First-principles data

With PBEsol on HSE06 geometries, we obtain for Si-site B (B_{Si}) in low quartz (silicon(IV) oxide) (charge 0, spin 1/2, about C1 symmetry, nucleus: Si with 4 O at 1.60 to 1.66 Å, 1.66 Å from the atom with the most spin) an atomic spin population (Voronoi partitioning) of -0.004 electrons.
With HSE06, we obtain for a substitutional Sc atom (Sc_{Si}) in diamond cubic elemental silicon (charge 0, spin 1/2, about Cs symmetry, nucleus: Si with 3 Si at 2.32 Å and 1 Sc at 2.67 Å, with the most spin) (remark: sensitive to the k-mesh) an atomic spin population (Voronoi partitioning) of 0.397 electrons, a Ns↑ − Ns↓ in the atom's PAW sphere of 0.012 electrons, a PAW-sphere p spin population of the atom of 0.157 electrons and an integrated d spin density inside the atomic PAW sphere of 0.002 electrons.